Calculated properties

Crystal & Space group & System & Theory & Result \\
\hline
KYO2 & P63/mmc & (11-20) surface plane, 3.4-Å-thick slab & r2SCAN & E_vac − E_VBM 4.01 eV \\
Nb2TiSe6 & - & substitutional chlorine on the selenium site (next to 1 Nb and 2 Ti) in a sheet, on 1 of 18 sublattice sites & r2SCAN-L & electronic density of states near the Fermi level (within about 0.4 eV) 0.409 states/eV per atom \\
BiF3 & P-3c1 & (0001) surface plane, 10.7-Å-thick slab & PBEsol+D3 & CBM depth below vacuum 3.53 eV \\
Li2VF6 & P42/mnm & neutral lithium self-interstitial, 36-atom supercell & PBEsol+U & total spin magnetic moment of the cell 5 Bohr magnetons; largest local magnetic moment (spin contribution) 1.223 Bohr magnetons \\